Calculated properties

Compound	System	Theory	Remark	Core-level Zn 2p3/2 binding energy (from the vacuum level of the adsorbate-free surface, calibrated to one measured line) [eV]
hydroxylated wz-ZnO(0001) (5.6 μ-OH nm⁻²)	surface Zn atom (bonded to 3 O, and to N of the adsorbate; 0.7 Å below the adsorbate-free surface's top heavy atom) beside the adsorbed product of the step O-H* + Zr(NMe2)4 → O-Zr(NMe2)3* + HNMe2, at a coverage of 0.92/nm²	PBEsol ΔSCF on r2SCAN+rVV10 geometries	its lab check passed, but had no case like this; the slab has an unscreened polarization field; the slab's own field lowers the top's lines by roughly 0.2 eV against the substrate's; its calibration, in a metal, may not carry over; the product may have lower forms	1023.98
amorphous InGaZnO₄ surface with OH at an areal density of 6.9 nm⁻²	surface Zn atom (bonded to 4 O; 1.1 Å below the adsorbate-free surface's top heavy atom) beside intact adsorbed MoF6, at a coverage of 0.86/nm²	r2SCAN ΔSCF on r2SCAN+rVV10 geometries	its lab check passed, but had no case like this; one small patch, and a learned potential made the glass; the surface is metastable, as it has a lower form; its calibration, in a metal, may not carry over; at best metastable, as a reacted form is lower; a bond of the surface opens	1026.95